| Crystal | Space group | Method | Result |
|---|---|---|---|
| MnCo2Ga4 | Cmmm | DFT (r2SCAN) | volume 13.6 Å³/atom |
| Ga<sub>2</sub>KTe<sub>6</sub>Cl<sub>9</sub> | P1 | hybrid DFT (HSE06) | calculated band gap 2.34 eV |